diamond cubic silicon, N–N defect pair (N(i)–N(i)), charge 0, C2h symmetry, local vibrational mode: the 8th highest of 8, mostly of atoms other than the defect's N and N
functional: r2SCAN
harmonic wavenumber ν̃: 533 cm^-1